DFT results

1. HfS₈Ti₂Zr, Sb_{Ti} center in a sheet, substitution level 1/6: TM (remark: doubtful) electron work function 5.97 eV
2. Ge₄HfN₈Si (space group R3m), neutral Va_{N} center (next to 1 Si), 28 atoms/cell: revTPSS calculated maximum gap around the Fermi energy 0.253 eV, calculated energy separation between the highest filled and lowest empty states 0.000 eV
3. Pd₁₃Tl₉ (space group P-3m1), neutral Pdᵢ center, 44-atom simulation cell, Tl-rich chemical potentials: BEEF-vdW (remark: doubtful: it includes the strain energy of another functional's geometry) formation energy E_f 1.61 eV
4. BaCl₆InLi (space group P312), Se_{Cl} center, Se doping level: 16.7%: MVS calculated energy separation between the highest filled and lowest empty states 1.542 eV
5. rutile-type ZrO2 (space group P42/mnm): HSE06@PBE calculated maximum gap around the Fermi energy 5.560 eV, calculated energy separation between the highest filled and lowest empty states 5.560 eV [measured: ZrO2 (phase not stated): band gap = 5.8 eV]
6. AsGa₂InSb₂ (space group Pm): r2SCAN+D3(BJ)-ATM calculated energy separation between the highest filled and lowest empty states 0.000 eV
7. Hf₃S₅Te (space group P31m), freestanding sheet, thickness of 4 layers: HSE06+D3 calculated Eg 1.45 eV
8. SiW₂ (space group Fddd), (010) surface, 6.3 Å thick film: N12 electron work function 4.06 eV
9. Ca3RhZn3 (space group P-1): EV93 D(E) averaged from about 0.4 eV below to about 0.4 eV above EF 0.597 states/eV per atom
10. Nb₂Si₂Ti (space group P4/mbm), Al_{Si} center, substitution level 1/12: r2SCAN-L D(E) averaged from about 0.4 eV below to about 0.4 eV above EF 0.343 states/eV per atom
11. Hf3Zr2S8Te2 (space group P-3m1), neutral S vacancy (site 1 of 4), 45-atom cell: optB88-vdW D(E) averaged from about 0.4 eV below to about 0.4 eV above EF 0.319 states/eV per atom
12. BiCdSb (space group P1), neutral Bi_{Cd} center (site 2 of 2), 36 atoms/cell: PBEsol D(E) averaged from about 0.4 eV below to about 0.4 eV above EF 0.422 states/eV per atom
13. NbRhTaTi (space group F-43m): SCAN+rVV10 D(E) averaged from about 0.4 eV below to about 0.4 eV above EF 0.873 states/eV per atom
14. ZrTiGe2O8 (space group Cm), neutral O vacancy (site 2 of 8), 36-atom cell: vdW-DF-cx calculated maximum gap around the Fermi energy 2.058 eV, calculated energy separation between the highest filled and lowest empty states 2.058 eV
15. Ga₂NTi₃ (space group P4₁32), (001) surface, 5.1 Å thick film: PBEsol electron work function 3.71 eV
16. Hf2NiC (space group Cmcm): HSE06 calculated Eg 0.00 eV